Computed values

Q: What does DFT-r2SCAN give for CoLiSe2 (P-3m1, trigonal)?
A: The volume per atom is 17 Å³ per atom.